Calculated properties

| formula | symmetry | system | experimental value | theory | surface energy [J/m²] |
|---|---|---|---|---|---|
| kappa-Al₂O₃ | - | (110) slab, outermost layer AlO (out of Al₅O₈), subsurface Al₄O₇ (out of Al₅O₈) and Al₆O₈ | Al2O3 (phase not stated): mean surface energy = 0.905 J/m² (polycrystal) | r2SCAN | 2.0 |
| YbNi | Pnma | (100) surface, ending in Yb over Ni | - | r2SCAN | 1.3 |
| tetragonal Heusler Rh₂MnSb | - | (101) slab, outermost layer half a plane of Mn, subsurface Rh | - | r2SCAN | 1.5 |
| triclinic C₁₀H₈CdClN₃O₂ | P1̄, #2 | (010) slab, outermost layer Cl, subsurface 2 H | - | r2SCAN+rVV10 | 0.2 |
| CaMg2Ag2Sn2 | R-3m | (01-12) surface, ending in half a plane of Ca over Ag | - | r2SCAN | 0.9 |
| Heusler Cu₂ZrAl | Fm3̄m, #225 | (110) slab, outermost layer Cu₂ZrAl, subsurface Cu₂ZrAl | - | r2SCAN | 1.9 |
| orthorhombic FeB₂ | Pnma, #62 | (110) slab, outermost layer B, subsurface FeB | - | r2SCAN | 3.0 |
| rhombohedral LaZnSbS | R3̄m, #166 | (101̄1) slab, outermost layer Sb, subsurface Zn | - | r2SCAN+rVV10 | 0.8 |